Computed values

[r2SCAN+rVV10] one Na atom on free-standing pristine monolayer 1T-ZrS2, where it lands (remark: this method missed its lab check): distance from the sheet's mid-plane = 3.24 Å
[RPBE] P at the Σ11 (113)[1-10] symmetric tilt grain boundary in fcc Cu, one solute atom per 0.85 nm² (remark: the same calculation in r2SCAN missed its lab check): segregation energy from a substitutional site in bulk Cu (negative if bound) (most stable site) = -0.20 eV
[DFT-r2SCAN] Ge (Fd-3m) with Bi on 3.12% of the Ge sites (1.4×10²¹ cm⁻³), periodic array of neutral dopants, at the undoped r2SCAN lattice, no spin-orbit coupling, conduction band edge taken at L (remark: not checked against measurements): Fermi level above the conduction band edge (undoped host with as many electrons in rigid bands) = 0.530 eV, density of states at the Fermi level (undoped host with as many electrons in rigid bands) = 7.2e+21 per eV per cm³
[ωB97M-V//r2SCAN+rVV10] a-SiO2 (4.1 OH/nm²), reaction O-H* + AlMe2(OiPr) → O-AlMe(OiPr)* + CH4 (AlMe2(OiPr) = isopropoxodimethylaluminium) at a full inhibitor layer of bis(dimethylamino)dimethylsilane (bound by SiMe2(NMe2)2 + H* → SiC4H12N* + C2H7N; 2.1 per nm²), less one molecule per cell,, 1.45 nm² surface unit cell (remark: not checked against measurements; one patch of a glass that a learned potential made; the reference layer relaxed to a lower form; the slab has a lower form): transition-state energy (relative to the separated reactants) = -0.28 eV, activation barrier (from the adsorbed state) = 1.30 eV, shift of the transition-state energy by the inhibitor (inhibited less uninhibited surface, each at its best site) = 0.66 eV, reaction energy (from the separated reactants to the adsorbed products) = -2.00 eV, reaction energy (from the separated reactants to the separated products) = -1.82 eV
[TASK on r2SCAN geometries] Hf-doped ZnO (P63mc, 2.08% of Zn sites substituted, 8.8×10²⁰ cm⁻³), periodic dopants in the neutral charge state, lattice vectors of the r2SCAN-relaxed undoped host, spin-orbit effects omitted (remark: not checked against measurements): band velocity relative to the undoped band's (corrected for the array's band folding, at the Fermi surface) = 0.99, spectral weight kept by the unfolded band (at the Fermi surface) = 98 %, share of the band on Hf (at the Fermi surface) = 0.9 %, share of the band on the replaced atom before doping (at the Fermi surface) = 0.9 %
[ωB97M-V/SMD//B3LYP-D4 with no outer waters] [Ce(C2H4NO2)(H2O)7]2+ (solvent: water), tricapped trigonal prismatic, doublet, ligand bound by 2 carboxyl O; ligand, in any protonation state: glycinate: intrinsic atomic orbital charge on Ce = 1.48 e, intrinsic atomic orbital charge on the glycinate ligand = -0.60 e, mean intrinsic atomic orbital charge per water ligand = 0.16 e, intrinsic atomic orbital charge on the most positive H = 0.429 e, spin population on Ce = 1.01
[ωB97M-V without VV10//ωB97X-D3(BJ)] gaseous ZnCl(acac), name: (acetylacetonato)chlorozinc (remark: not checked against measurements): mean static electronic polarizability = 16.0 Å³
[ωB97M-V//ωB97X-D3(BJ)] the gas-phase oxidative addition W(CO)5 + CH3OH → WH(CH3O)(CO)5 (remark: this method missed its lab check on transition metals' reaction enthalpies): reaction enthalpy at 298 K = -17.0 kJ/mol, Gibbs energy of reaction at 100 °C and 1 bar = 39.8 kJ/mol, Gibbs energy of reaction at 200 °C and 1 bar = 55.2 kJ/mol, Gibbs energy of reaction at 300 °C and 1 bar = 70.4 kJ/mol, Gibbs energy of reaction at 400 °C and 1 bar = 85.3 kJ/mol
[r2SCAN+rVV10] AlMe2Cl adsorbed on θ-TaN(0001), with a full layer of NH in the places of the next N, adsorbed without dissociation, 1.12/nm² (remark: an idealized termination): net Bader charge on the adsorbate = 0.03 e, work function change on adsorption = 1.91 eV
[DFT-r2SCAN] zinc-blende InP, P-on-In antisite, ground-state structure at each charge state q: lowest principal value of the elastic dipole (positive if it expands the crystal) (charge +1, Fermi level at the valence band top) = -6.3 eV, middle principal value of the elastic dipole (positive if it expands the crystal) (charge +1, Fermi level at the valence band top) = -6.3 eV, highest principal value of the elastic dipole (positive if it expands the crystal) (charge +1, Fermi level at the valence band top) = 0.3 eV
[r2SCAN+rVV10 on rescaled rev-vdW-DF2 geometries] Sb substituting for one Ti atom at a depth of 1.3 Å in Al-terminated γ-TiAl(110), indices given with respect to the four-atom unit cell (remark: the same calculation in rev-vdW-DF2 missed its lab check on pure metals; the slab may have a lower magnetic state): substitution energy (Sb taken from gaseous SbH3 minus 3/2 H2, Ti returned to solid Ti) = -1.30 eV, segregation energy (from the like site 4.2 Å deep, negative if this site is favored) = -0.96 eV
[DFT-PBEsol] Gd-doped rutile TiO2 with 2 Gd replacing Ti and 1 O vacancy per 8 formula units, zero-stress geometry, most favorable configuration found, SG Imm2 (remark: not checked against measurements; its symmetry isn't settled): lowest zone-center optical phonon (23-atom cell, no LO-TO splitting) = 12 cm-1, highest zone-center optical phonon (23-atom cell, no LO-TO splitting) = 814 cm-1
[PBE0-D3(BJ)//ωB97X-D3(BJ)] dissociative ionization of gaseous HfCl(NH2)2 to HfCl(NH2)⁺ + NH2 + 2e⁻ by electron impact (remark: not checked against measurements): thermochemical threshold energy at 0 K = 11.23 eV
[r2SCAN+rVV10] alpha-As2Te3, substitutional C on the As site, Wyckoff position 4i, 3-fold coordinated by Te, average bond length 2.67 Å (remark: a lower state may be missing): unpaired electrons (charge +1) = 0.0, unpaired electrons (charge 0) = 1, unpaired electrons (charge -1) = 0.0, local moment on the C atom (charge 0, in its PAW sphere) = 0.30 μB
[RPBE ΔSCF on r2SCAN+rVV10 geometries] Mo(110), with half a layer of O in threefold hollows (2×1), C atom (in C2H6N; bonded to 3 H and N; one of 2 alike) of the adsorbed product of the step Ti(NMe2)4 → Ti(NMe2)3* + NMe2*, coverage 0.89 per nm² (remark: its lab check passed, but had no case like this; the product may have lower forms): core-level C 1s binding energy (from the Fermi level, calibrated to one measured line) = 285.23 eV
[DFT-PBEsol] polar orthorhombic (Pca21) HfO2 with Sr on 3.12% of the cation sites and compensating vacancies on 1.56% of the O sites, (001) film at +2% biaxial strain, one quasi-random Hf31SrO63 cell, single domain, axis 1 the long one and 3 along the polarization as counted from fluorite (remark: not checked against measurements): piezoelectric constant e33 = -2.01 C/m², piezoelectric constant e31 = -2.92 C/m², piezoelectric constant e32 = -1.92 C/m², piezoelectric constant e15 = -0.61 C/m², piezoelectric constant e24 = 0.38 C/m²
[ωB97M-V//ωB97X-D3(BJ)] gaseous BH3(py), name: trihydrido(pyridine)boron (remark: not checked against measurements): vertical ionization energy = 9.69 eV, adiabatic ionization energy = 8.42 eV, vertical electron affinity = 0.20 eV, adiabatic electron affinity = 0.53 eV, anion vertical detachment energy = 0.64 eV
[DFT-PBEsol] wurtzite GaN with In on 33.3% of the cation sites, (0001) film at +2% biaxial strain, one quasi-random Ga32In16N48 cell, uniform polarization reversal through the layered hexagonal structure (remark: not checked against measurements): switching barrier = 409.1 meV per formula unit, energy of the reversed state relative to the start, with the dopants left in place = 0.2 meV per formula unit, spontaneous polarization (half the charge switched along c) = 116.3 μC/cm²
[transition-state theory on ωB97M-V//r2SCAN+rVV10] OH/NH-covered β-Si3N4(0001), with 6.0 OH nm⁻² and 6.0 NH nm⁻², reaction N-H* + Hf(OtBu)4 → N-Hf(OtBu)3* + tBuOH (Hf(OtBu)4 = tetrakis(tert-butoxo)hafnium), at a gas pressure of 10 Pa, in a 1.50 nm² simulation cell (remark: r2SCAN+rVV10 missed its lab check on sticking probabilities; a higher saddle may lie on the way; the slab has a lower form; with estimated vibrations): log10 of the net rate per site in s⁻¹, ignoring competing reactions (150 °C) = -13.0, log10 of the net rate per site in s⁻¹, ignoring competing reactions (250 °C) = -11.8, log10 of the net rate per site in s⁻¹, ignoring competing reactions (350 °C) = -11.0, log10 of the net rate per site in s⁻¹, ignoring competing reactions (450 °C) = -10.4
[CCSD(T)//ωB97X-D3(BJ)] gas-phase dissociative ionization e⁻ + ZnMe → Zn + CH3⁺ + 2 e⁻ (remark: not checked against measurements): thermochemical threshold energy at 0 K = 10.47 eV
[scalar-relativistic r2SCAN] isolated neutral Cu–Ba diatomic system, different orbitals for different spins, lowest state found: expectation value of S² (0.3 Å apart) = 0.75, expectation value of S² (0.35 Å apart) = 0.75, expectation value of S² (0.4 Å apart) = 0.75, expectation value of S² (0.45 Å apart) = 3.76, expectation value of S² (0.5 Å apart) = 8.75, expectation value of S² (0.6 Å apart) = 3.76
[PBE0-D3(BJ)//ωB97X-D3(BJ)] fragmentation of gaseous Cu(OH) into Cu⁻ and OH upon electron attachment (remark: not checked against measurements): thermochemical threshold energy at 0 K = 1.83 eV
[DFT-r2SCAN] glassy InGaZnO4, O atom (bonded to 2 In and 1 Zn; to 3 In and 1 Zn without the defect; 3.85 Å from the defect) at an O vacancy holding one H (charge -1; as H on metal; the missing O was bonded to 1 In, 1 Ga and 1 Zn; nearest metals Ga at 1.4 Å, In at 1.7 Å, Zn at 2.2 Å, Zn at 3.3 Å and In at 3.5 Å) (remark: not checked against measurements; a learned potential made the glass; metals trap two of the electrons, and in HSE06 such forms are almost never as stable as charge +1; without the cell's charged background, about 0.2 eV higher per unit of positive charge; with the core hole its sign may differ): initial-state O 1s binding-energy shift (relative to its element's mean in the defect-free film) = -0.35 eV, initial-state O 1s binding-energy shift (relative to the same atom without the defect) = -0.14 eV
[r2SCAN+rVV10] a free-standing (100) film of 8 cation layers cut from anatase (I41/amd) TiO2, at -2% biaxial strain, bare (remark: not checked against measurements): mean bond length in cation layer 1 (counted from the surface, mean of both faces) = 1.872 Å, mean bond length in cation layer 2 (counted from the surface, mean of both faces) = 1.933 Å, mean bond length in cation layer 3 (counted from the surface, mean of both faces) = 1.924 Å, mean bond length in cation layer 4 (counted from the surface, mean of both faces) = 1.933 Å